{"compound": "fluorinated (-111) surface of monoclinic HfO2 with 18.3 F atoms per nm²", "system": "C atom (bonded to 3 H and C; C-C 1.54 Å; one of 2 alike) of intact adsorbed AlEt3, coverage = 0.76/nm2", "method": "r2SCAN ΔSCF on r2SCAN+rVV10 geometries", "remark": "its lab check passed, but had no case like this; the surface is metastable, as it has a lower form; partly dissociated, with a bond stretched by over 18%; a bond of the surface opens", "E_B(C 1s) (adsorbate-free surface E_vac = 0, calibrated to one experimental line) [eV]": 290.31}